compound  case  method  remark  stable charge across the gap of amorphous In3GaZn2O8 [e]
an O vacancy with added 2 F near the interface of amorphous Al2O3 on amorphous In3GaZn2O8  0.6 Å into the amorphous In3GaZn2O8 from interface 2  hybrid DFT (HSE06)  one site in one model; shallow levels aren't counted  0.00